DFT results

[r2SCAN+rVV10 shifted to the HSE06 gap] NaSrAs (Pnma): refractive index along the a axis at 589 nm = 3.26, refractive index along the b axis at 589 nm = 3.50, refractive index nc at 589 nm = 3.51
[r2SCAN+rVV10 shifted to the HSE06 gap] Br2 Cl4 Gd1 Rb3 (#5): principal index of refraction at λ = 589 nm with vibration direction 12° from c = 1.54, n (λ = 589 nm, E at 12° to a) = 1.56, refractive index along the b axis at 589 nm = 1.56
[r2SCAN shifted to the HSE06 gap] Al1 B5 Li2 O10 (#14): refractive index nc at 589 nm = 1.53, refractive index along the a axis at 589 nm = 1.54, refractive index along the b axis at 589 nm = 1.58
[r2SCAN shifted to the HSE06 gap] F4 Pd1 Rb1 (#15): n(589 nm) for E ⊥ bc = 1.77, refractive index nc at 589 nm = 2.05, refractive index along the b axis at 589 nm = 2.06
[r2SCAN shifted to the HSE06 gap] Cs1 Mn1 O8 Ru2 (#2): principal index of refraction at λ = 589 nm with vibration direction 39° from c = 2.70, n (λ = 589 nm, E at 29° to b) = 3.70, n (λ = 589 nm, E at 48° to a) = 5.15
[r2SCAN+rVV10 shifted to the HSE06 gap] K1 Te3 Y1 Zn1 (#63): refractive index along the a axis at 589 nm = 3.00, refractive index along the b axis at 589 nm = 2.71, refractive index nc at 589 nm = 2.91
[r2SCAN shifted to the HSE06 gap] strontium sulfate (#88): RI at 589 nm (polarization ⊥ c) = 1.67, refractive index nc at 589 nm = 1.66; vs experiment: SrSO4 (orthorhombic): refractive index 1.622 (single value listed); SrSO4 (phase not stated): refractive index 1.622 (orthorhombic)
[r2SCAN+U shifted to the HSE06 gap] Co1 Ir1 O6 Pr1 (#149): RI at 589 nm (polarization ⊥ c) = 3.14, refractive index nc at 589 nm = 3.23
[r2SCAN+U shifted to the HSE06 gap] MnFe2Sb2(PO4)6 (R-3): RI at 589 nm (polarization ⊥ c) = 1.73, refractive index nc at 589 nm = 1.75
[r2SCAN+U shifted to the HSE06 gap] La1 Mo1 O6 Sr2 (#12): n (λ = 589 nm, E at 21° to a) = 2.19, n(589 nm, E nearly ⊥ ac) = 2.21, principal index of refraction at λ = 589 nm with vibration direction 55° from c = 2.30
[r2SCAN+rVV10 shifted to the HSE06 gap] C13H9IN2O6 (#2): n (λ = 589 nm, E at 40° to a) = 1.56, principal index of refraction at λ = 589 nm with vibration direction 37° from c = 2.01, n (λ = 589 nm, E at 51° to a) = 2.13
[r2SCAN+rVV10 shifted to the HSE06 gap] Br2 I1 In1 (#12): principal index of refraction at λ = 589 nm with vibration direction 34° from c = 2.12, refractive index along the b axis at 589 nm = 2.23, n (λ = 589 nm, E at 50° to a) = 2.23